DFT results

Q: What does DFT (r2SCAN) give for PbSi3 on a-ZrO2 (remark: a learned potential made the glass)?
A: The vacuum WF of the gate electrode with the dielectric removed is 4.26 eV and the work per unit area to separate the interface without relaxation is 0.918 J m⁻².

Task: estimate the DFT (r2SCAN) result for Ca3Zr on a-ZrO2 (remark: a learned potential made the glass).
Answer: vacuum WF of the gate electrode with the dielectric removed 2.88 eV

Q: What does DFT (r2SCAN) give for V3Ba on a-HfO2 (remark: a learned potential made the glass)?
A: The vacuum WF of the gate electrode with the dielectric removed is 2.46 eV and the work per unit area to separate the interface without relaxation is 2.37 J m⁻².

Task: estimate the DFT (r2SCAN) result for ScY on amorphous ZrO2 (remark: a learned potential made the glass).
Answer: vacuum WF of the gate electrode with the dielectric removed 3.09 eV and work per unit area to separate the interface without relaxation 4.82 J m⁻²

Task: estimate the DFT (r2SCAN) result for Tc on a-HfO2 (remark: a learned potential made the glass).
Answer: vacuum WF of the gate electrode with the dielectric removed 4.23 eV and work per unit area to separate the interface without relaxation 2.63 J m⁻²

Task: estimate the DFT (r2SCAN) result for CaPt on amorphous HfO2 (remark: a learned potential made the glass).
Answer: vacuum WF of the gate electrode with the dielectric removed 2.62 eV and work per unit area to separate the interface without relaxation 2.39 J m⁻²

Q: What does DFT (r2SCAN) give for CoNb on a-HfSiO4 (remark: a learned potential made the glass)?
A: The vacuum WF of the gate electrode with the dielectric removed is 3.85 eV and the work per unit area to separate the interface without relaxation is 1.66 J m⁻².

Q: What does DFT (r2SCAN) give for Ir3Ag on a-HfO2 (remark: a learned potential made the glass)?
A: The vacuum WF of the gate electrode with the dielectric removed is 4.25 eV and the work per unit area to separate the interface without relaxation is 1.15 J m⁻².

Task: estimate the DFT (r2SCAN) result for Cu3Hf on a-Al2O3 (remark: a learned potential made the glass).
Answer: vacuum WF of the gate electrode with the dielectric removed 3.97 eV and work per unit area to separate the interface without relaxation 1.80 J m⁻²

Task: estimate the DFT (r2SCAN) result for Hf3Mn on amorphous Al2O3 (remark: a learned potential made the glass).
Answer: vacuum WF of the gate electrode with the dielectric removed 3.44 eV and work per unit area to separate the interface without relaxation 3.67 J m⁻²

Task: estimate the DFT (r2SCAN) result for Ni3Be on a-ZrO2 (remark: a learned potential made the glass).
Answer: vacuum WF of the gate electrode with the dielectric removed 4.40 eV and work per unit area to separate the interface without relaxation 2.37 J m⁻²

Task: estimate the DFT (r2SCAN) result for Au3Lu on a-Al2O3 (remark: a learned potential made the glass).
Answer: vacuum WF of the gate electrode with the dielectric removed 3.77 eV and work per unit area to separate the interface without relaxation 1.59 J m⁻²